Simulation summary

Task: estimate the r²SCAN result for interstitial B at the coincidence interface of tetragonal MoSi2(110) with β-Si3N4(0001) (one solute atom per 0.53 nm², matched at 3:1 surface cells, rotated by 29.9°, Si3N4 strained by 3.1% and 2.8%) (remark: not checked against measurements; an idealized interface, with no sites tried inside the Si3N4; the fracture surfaces are metastable; may not be fully relaxed; holds only for this coverage, as the guest rebuilds the face; includes a transfer of charge that parted faces wouldn't have).
Answer: free-surface segregation energy from an interstitial site in bulk MoSi2 (negative if bound) (solute on the Si3N4 fracture surface) -3.27 eV